r2SCAN+rVV10 predicts that the band of the O-H stretch of weakly hydrogen-bonded OH bonded to Si (one mode per cell) at the reacting site before the step O-HfCl3* + NH3 → O-HfCl2(NH2)* + HCl (earlier: HfCl4 binds at O-H and loses Cl as HCl) on α-cristobalite SiO2(101) with 4.9 single silanols per nm² (1.6 nm² cell) (remark: such values missed their lab check in r2SCAN+rVV10; rough for a hydrogen-bonded group) has an anharmonic frequency (Morse estimate) of 3591 1/cm.